Calculated properties

compound & method & remark & Gibbs adsorption energy within the harmonic approximation at 200 °C and 10 Pa [eV] & Gibbs adsorption energy within the harmonic approximation at 300 °C and 10 Pa [eV] & Gibbs adsorption energy within the harmonic approximation at 400 °C and 10 Pa [eV] \\
\hline
Al(C₂H₅)₃ on Al/Ni-terminated NiAl(110) & rev-vdW-DF2 & this method missed its lab check on binding energies & 0.24 & 0.53 & 0.82 \\
c-C(CH₂CH₃)CH₂CH₂CH₂CH/Mo(110) & optB88-vdW//rev-vdW-DF2 & the same calculation in rev-vdW-DF2 missed its lab check on binding energies & -0.29 & 0.00 & 0.29 \\
SiH₃CH₃* on Si-terminated CoSi₂(111) & rev-vdW-DF2 & this method missed its lab check on binding energies & 0.77 & 0.97 & 1.17 \\
AlCpI2 adsorbed on Al/Rh-terminated RhAl(110) & optB88-vdW//rev-vdW-DF2 & the same calculation in rev-vdW-DF2 missed its lab check on binding energies; some starts fell apart, so it may be short-lived & -1.46 & -1.15 & -0.84 \\